Computed values

rhombohedral HfBH in R-3m by DFT-PBEsol → ρ 11.56 g/cc, density of states at the Fermi level 0.11 per eV per atom
trigonal Pb2SrI6 in P321 by r2SCAN+rVV10 → ρ 6.09 g/cc, cohesive energy (E_coh) 2.95 eV/atom
monoclinic Bi6NiBr in C2/m, without spin polarization by r2SCAN+rVV10 → ρ 9.26 g/cc, cohesive energy (E_coh) 2.80 eV/atom, density of states at the Fermi level 0.254 per eV per atom
K3NaS3Cl2 in Pmn21 by r2SCAN+rVV10 → ρ 2.07 g/cc, energy relative to the most stable decomposition products 68 meV atom⁻¹, cohesive energy (E_coh) 3.21 eV/atom
orthorhombic Zn2Tm in Imma by DFT-r2SCAN → ρ 8.82 g/cc, energy relative to the most stable decomposition products -47 meV atom⁻¹, density of states at the Fermi level 0.46 per eV per atom
orthorhombic IrF4 (iridium tetrafluoride) in Fdd2 by optB86b-vdW → ρ 6.98 g/cc, energy relative to the most stable decomposition products -5 meV atom⁻¹, density of states at the Fermi level 0.61 per eV per atom
cubic MnLiSb in F-43m by r2SCAN+rVV10 → ρ 4.60 g/cc, energy relative to the most stable decomposition products 38 meV atom⁻¹, cohesive energy (E_coh) 3.06 eV/atom
FeSi-type ruthenium monosilicide by DFT-r2SCAN → ρ 8.24 g/cc, energy relative to the most stable decomposition products -76 meV atom⁻¹, cohesive energy (E_coh) 6.14 eV/atom [experiment: density 8.25 g/cm³ (FeSi type)]